Q: What does r2SCAN meta-GGA give for trigonal RhCu2Al2 (#156)?
A: The formation enthalpy is -0.39 eV/atom.